## kaolinite (Al2H4O9Si2)
r2SCAN+rVV10 results
Bader partial charge averaged over Al sites: 2.60 e
Bader partial charge averaged over H sites: 0.61 e
Bader partial charge averaged over Si sites: 3.34 e
Bader partial charge averaged over O sites: -1.59 e

## monoclinic Al7Pt4Sc3 in #12
r2SCAN results
Fermi-level DOS including spin-orbit effects: 0.44 per eV per atom
cohesive energy Ec including the spin-orbit interaction: 5.15 eV/atom

## CsMnBi in P4/nmm
r2SCAN+SOC results
magnetic anisotropy constant K: 2.28 MJ/m³
magnetic anisotropy energy (MAE): 1.5 meV per magnetic atom

## rhombohedral Ag2Al7Zr3 in #166
r2SCAN results
DOS(EF): 0.32 per eV per atom

## bromellite (beryllium oxide)
r2SCAN results
splitting of the top two valence bands: 0.00 eV

## monoclinic Co3(PO4)2·H2O in #14
r2SCAN+U results
minimum H–O interatomic distance: 0.98 Å
minimum P–O interatomic distance: 1.51 Å
minimum Co–O interatomic distance: 1.92 Å

## AgTa3O8 in P21/c
r2SCAN results
splitting of the top two valence bands: 0.00 eV

## Sr3ZnNb2O9 in P-3m1
r2SCAN results
mh* (ab plane): 0.97 m0
effective mass of holes in the c direction: 1.1 m0

## monoclinic Ag4F4S in #12
r2SCAN results
Vzz at the S nucleus: 3.13 ×10²¹ V/m²
sulfur electric field gradient (EFG) asymmetry parameter: 0.59
absolute value of the nuclear quadrupole coupling constant of sulfur: 5.24 MHz
max. NQR freq. (S): 2.77 MHz

## orthorhombic CrLi2N3Sr in #61
r2SCAN results
n-type DOS effective mass: 5.7 m0
conduction band effective density of states Nc at 300 K: 3.4e+20 cm^-3
energy distance from the lowest conduction band to the next: 0.00 eV
hole effective mass: 3.3 m0
DOS effective mass m*_DOS (holes): 3.5 m0
effective valence band density of states (300 K): 1.7e+20 cm^-3

## hexagonal AuDyGe in #186
r2SCAN results
Bader partial charge averaged over Dy sites: 1.68 e
Bader partial charge averaged over Au sites: -1.18 e
Bader partial charge averaged over Ge sites: -0.49 e

## trigonal F6FrLiSn in #149
r2SCAN results
Vzz at the Sn nucleus: 1.01 ×10²¹ V/m²
tin electric field gradient (EFG) asymmetry parameter: 0.00
Vzz at the F nucleus: 10.4 ×10²¹ V/m²
fluorine electric field gradient (EFG) asymmetry parameter: 0.12

## Ti3Pd2 in P4/mmm
r2SCAN results
atomic volume: 16 A^3/atom

## monoclinic C13H14O5 in #4
r2SCAN+rVV10 results
heat of formation: -0.3 eV/atom

## jacutingaite (HgPt2Se3)
r2SCAN results
Fermi-level DOS including spin-orbit effects: 0.12 per eV per atom

## monoclinic GeLa2NiO6 in #12
r2SCAN+U results
energy above the convex hull: 0.0 meV per atom
ρ: 7.13 g/cm³

## Cs3BaPb2Cl9 in P-3m1
HSE06 results
computed direct band gap: 4.17 eV
computed band-gap energy (incl. SOC): 3.19 eV
computed direct band gap with SOC: 3.19 eV

## monoclinic Cu2La3Ni4 in #12
r2SCAN results
absorption cross section per particle volume (C_abs/V) for a small sphere immersed in water, 400 to 700 nm: 14 μm²/μm³
absorption cross section per particle volume (C_abs/V) for a small sphere immersed in water, 700 to 1350 nm: 4.5 μm²/μm³

## SrHg3 in P63/mmc
r2SCAN results
λ at the reflectance dip: 550 nm
reflectance at the local minimum of the reflection spectrum: 46 %

## monoclinic La2O6ScTl in #14
r2SCAN results
n-type DOS effective mass: 1.0 m0
conduction band effective density of states Nc at 300 K: 2.7e+19 cm^-3
energy distance from the lowest conduction band to the next: 0.06 eV
hole effective mass: 1.3 m0
DOS effective mass m*_DOS (holes): 1.3 m0
effective valence band density of states (300 K): 3.6e+19 cm^-3

## orthorhombic ordered MgIn0.5Al0.5 in #47
r2SCAN results
ε2^inter(0.5 eV): 51
ε2^inter(0.75 eV): 18
ε2^inter(1 eV): 13
ε2^inter(1.25 eV): 25
ε2^inter(1.5 eV): 39
ε2^inter(2 eV): 30

## tetragonal BaP2W2 in #139
r2SCAN results
unscreened Drude plasma frequency ħω_p: 3.00 eV
smallest principal value of unscreened ħω_p: 1.18 eV
lowest plasmon energy ħω_pl: 18.08 eV
solar absorptance of an opaque sample: 56 %
visible light transmittance of a 10 nm film: 27 %
hyperbolic spectral bandwidth Δ(ħω): 0.00 eV

## monoclinic Er2Mo3Si4 in #14
r2SCAN results
Bader partial charge averaged over Er sites: 1.47 e
Bader partial charge averaged over Mo sites: 0.19 e
Bader partial charge averaged over Si sites: -0.88 e

## BaCuSnAs2 in C2/m
r2SCAN+rVV10 results
Sn 5p orbital occupancy per atom: 2.5
As 4s orbital occupancy per atom: 1.7
As 4s-band center vs. EF (occupied states): -10.70 eV
As 4p orbital occupancy per atom: 4.1
As 4p-band center vs. EF (occupied states): -2.77 eV

## tetragonal GeO4V in #82
HSE06 results
maximum magnitude of the atomic-sphere moment μ(V): 0.74 Bohr magnetons

## monoclinic Ge2Se4Si in #14
r2SCAN+rVV10 results
energy above the convex hull: 36 meV per atom
atomisation energy per atom: 3.71 eV/atom
ρ: 4.50 g/cm³

## rhombohedral In2LaMg2Zn2 in #166
r2SCAN results
Bader partial charge averaged over La sites: 1.38 e
Bader partial charge averaged over Mg sites: 1.39 e
Bader partial charge averaged over Zn sites: -0.52 e
Bader partial charge averaged over In sites: -1.56 e

## tetragonal Co4GaP3Pa2 in #115
r2SCAN results
minimum Co–P interatomic distance: 2.19 Å
minimum Co–Ga interatomic distance: 2.32 Å
minimum Pa–P interatomic distance: 2.96 Å

## Heusler InNi2Ti
r2SCAN results
absorption cross section per particle volume (C_abs/V) for a small sphere immersed in water, 400 to 700 nm: 9.8 μm²/μm³
absorption cross section per particle volume (C_abs/V) for a small sphere immersed in water, 700 to 1350 nm: 6.5 μm²/μm³

## orthorhombic AlBa2BiS5 in #36
r2SCAN+rVV10 results
Ba 5p orbital occupancy per atom: 6.0
barycentre of the filled part of the Ba 5p band referenced to the valence band edge Ev: -11.86 eV
Bi 6s orbital occupancy per atom: 1.9
barycentre of the filled part of the Bi 6s band referenced to the valence band edge Ev: -9.54 eV
Bi 6p orbital occupancy per atom: 2.2
Al 3p orbital occupancy per atom: 1.7

## Ag3Bi3ZrSe8 in R-3m
r2SCAN+rVV10 results
computed direct band gap with SOC: 0.82 eV

## IrZnIn in Pmmm
r2SCAN results
G-modulus: 59.3 GPa
elastic modulus: 155 GPa
ν: 0.31
ρ: 10.9 g/cm³
bulk modulus B: 130 GPa
AU: 1.6